Computed values

| formula | case | method | remark | result |
|---|---|---|---|---|
| low-density a-InGaZnO4 (ρ = 4.75 g/cm³) | Zn atom (bonded to 3 O and 1 H; to 4 O without the defect; 1.68 Å from the defect) at interstitial H (charge -1; as H on metal; nearest metals Zn at 1.6 Å, Zn at 1.7 Å, Ga at 3.7 Å, In at 3.8 Å and Zn at 3.9 Å) | HSE06 on r2SCAN geometries | such values missed their lab check; a learned potential made the glass; usually not the lowest form at this charge; includes a lasting rearrangement of the glass | ⁶⁷Zn quadrupolar coupling constant C_Q 13.1 MHz |
| In-Ga-Zn oxide (amorphous, 1:1:2 metal atomic ratio) | Zn atom (bonded to 4 O; 3.56 Å from the defect) at an O vacancy holding one H (charge +1; as H on metal; the missing O was bonded to 1 In, 1 Ga and 2 Zn; nearest metals Zn at 2.0 Å, Zn at 2.0 Å, In at 2.2 Å, Ga at 2.5 Å and Zn at 3.4 Å) | LAK on r2SCAN geometries | such values missed their lab check; a learned potential made the glass | ⁶⁷Zn quadrupolar coupling constant C_Q 13.5 MHz |
| non-crystalline In-Zn oxide of metal composition In:Zn = 1:3 | Zn atom (bonded to 5 O at 1.97 to 2.29 Å), pristine, quenched model 2 | DFT-r2SCAN | such values missed their lab check; a learned potential made the glass; the sign means little, as η is near 1 | ⁶⁷Zn quadrupolar coupling constant C_Q 28.7 MHz; quadrupolar asymmetry parameter ηQ 0.91 |
| In-Ga-Zn oxide (amorphous, 5:1:6 metal atomic ratio) | Zn atom (bonded to 4 O; 2.50 Å from the defect) at interstitial H (charge -1; as a hydroxyl; nearest metals In at 2.2 Å, Zn at 2.4 Å, Zn at 2.5 Å, In at 2.5 Å and In at 2.9 Å) | DFT-r2SCAN | such values missed their lab check; a learned potential made the glass; metals trap two of the electrons, and in HSE06 such forms are almost never as stable as charge +1; includes a lasting rearrangement of the glass | ⁶⁷Zn quadrupolar coupling constant C_Q 18.4 MHz; quadrupolar asymmetry parameter ηQ 0.56 |
| In-Ga-Zn oxide (amorphous, 1:3:6 metal atomic ratio) | Zn atom (bonded to 4 O; 3.85 Å from the defect) at an O vacancy (charge 0; the missing O was bonded to 2 Ga and 2 Zn; nearest metals Ga at 1.4 Å, Ga at 1.6 Å, Zn at 2.1 Å, Zn at 2.5 Å and Zn at 3.3 Å) | DFT-r2SCAN | such values missed their lab check; a learned potential made the glass | ⁶⁷Zn quadrupolar coupling constant C_Q 24.6 MHz; quadrupolar asymmetry parameter ηQ 0.45 |